BaCuSe₂ [P2₁/c]
functional: r²SCAN+rVV10
weighted surface energy γ̄ (Wulff shape): 0.47 J/m2
surface area fraction of the dominant form on the equilibrium crystal shape: 37 %
equilibrium crystal shape (ECS) flatness: 1.07
elongation of the Wulff shape: 1.2
ECS sphericity: 0.896
formation energy ΔE_f for a 5 nm crystallite: -1.122 eV per atom

MgHfO₃ [R3̄]
functional: r2SCAN
weighted surface energy γ̄ (Wulff shape): 1.33 J/m2
surface area fraction of the dominant form on the equilibrium crystal shape: 32 %
equilibrium crystal shape (ECS) flatness: 1.54
elongation of the Wulff shape: 1
ECS sphericity: 0.92
formation energy ΔE_f for a 5 nm crystallite: -3.290 eV per atom

Mg₂RhZn₃ [R3̄m]
functional: r²SCAN+rVV10
weighted surface energy γ̄ (Wulff shape): 1.531 J/m2
surface area fraction of the dominant form on the equilibrium crystal shape: 29 %
equilibrium crystal shape (ECS) flatness: 1
elongation of the Wulff shape: 1.15
ECS sphericity: 0.97
formation energy ΔE_f for a 5 nm crystallite: -0.200 eV per atom

Y₄HfN₅ [C2/m]
functional: r2SCAN
weighted surface energy γ̄ (Wulff shape): 1.227 J/m2
surface area fraction of the dominant form on the equilibrium crystal shape: 67 %
equilibrium crystal shape (ECS) flatness: 1
elongation of the Wulff shape: 1.02
ECS sphericity: 0.81
formation energy ΔE_f for a 5 nm crystallite: -1.819 eV per atom

Cu₂HfTe₃ [C2/m]
functional: r²SCAN+rVV10
weighted surface energy γ̄ (Wulff shape): 0.47 J/m2
surface area fraction of the dominant form on the equilibrium crystal shape: 34 %
equilibrium crystal shape (ECS) flatness: 1.522
elongation of the Wulff shape: 1.4
ECS sphericity: 0.84
formation energy ΔE_f for a 5 nm crystallite: -0.445 eV per atom

Sc3Bi2Te [P63/mmc]
functional: r2SCAN
weighted surface energy γ̄ (Wulff shape): 0.70 J/m2
surface area fraction of the dominant form on the equilibrium crystal shape: 52 %
equilibrium crystal shape (ECS) flatness: 1
elongation of the Wulff shape: 1.28
ECS sphericity: 0.93
formation energy ΔE_f for a 5 nm crystallite: -0.863 eV per atom

Nb₄VSi₃ [I4/mcm]
functional: r2SCAN
weighted surface energy γ̄ (Wulff shape): 2.56 J/m2
surface area fraction of the dominant form on the equilibrium crystal shape: 46 %
equilibrium crystal shape (ECS) flatness: 1.01
elongation of the Wulff shape: 1
ECS sphericity: 0.97
formation energy ΔE_f for a 5 nm crystallite: -0.431 eV per atom

Ag₂GeO₃ [P2₁2₁2₁]
functional: PBEsol
remark: with most of the surface rearranged
weighted surface energy γ̄ (Wulff shape): 0.62 J/m2
equilibrium crystal shape (ECS) flatness: 1.252
elongation of the Wulff shape: 1.22
ECS sphericity: 0.92
formation energy ΔE_f for a 5 nm crystallite: -0.781 eV per atom

Mn₄FeGa [Cm]
functional: r2SCAN
weighted surface energy γ̄ (Wulff shape): 1.70 J/m2
surface area fraction of the dominant form on the equilibrium crystal shape: 29 %
equilibrium crystal shape (ECS) flatness: 1.02
elongation of the Wulff shape: 1.071
ECS sphericity: 0.94
formation energy ΔE_f for a 5 nm crystallite: 0.103 eV per atom

Ta₂Ga [P4₂/mnm]
functional: r2SCAN
weighted surface energy γ̄ (Wulff shape): 2.463 J/m2
equilibrium crystal shape (ECS) flatness: 1
elongation of the Wulff shape: 1.03
ECS sphericity: 0.97
formation energy ΔE_f for a 5 nm crystallite: 0.041 eV per atom